First-principles data

Formula & Case & Theory & Remark & Al 2p3/2 binding energy (referenced to the vacuum level of the adsorbate-free surface, calibrated to one measured line) [eV] \\
\hline
pristine AlN (10-10) facet & surface Al atom (bonded to 3 N, and to Si of the adsorbate; 0.1 Å above the adsorbate-free surface's top heavy atom) beside the adsorbed product of the step Si2Cl6 → SiCl3* + SiCl3* (SiCl3 = trichlorosilyl), coverage 1.08 per nm² & r2SCAN ΔSCF on r2SCAN+rVV10 geometries & its lab check passed, but had no case like this; its calibration, in a metal, may not carry over; the product may have lower forms & 78.79 \\